First-principles data

α-cristobalite SiO2(101) surface with 4.9 single silanol groups per nm², band of the Si-O stretch of O bonded to Mo and Si (mixed with the Mo-O stretch of O bonded to Mo and Si; one mode per cell) at the reacting site after the step O-MoOCl3* + H2S → O-MoOCl2(SH)* + HCl (earlier: MoOCl4 binds at O-H and loses Cl as HCl), supercell cross-section 1.6 nm² | DFT-PBEsol (remark: not checked against measurements; the product may have lower forms; rough, from few k-points) | I_IR per cell (in-plane, x + y) 110 km/mol